compound & space group & method & result \\
\hline
Mn6Co5Ni & Immm & r2SCAN+SOC & Ni orbital moment for magnetization along the c axis 0.040 μB; Ni orbital moment for magnetization along the a axis 0.040 μB \\
C24H22K2O12P4 & P-1 & r2SCAN+rVV10 & ΔHf -0.68 eV/atom \\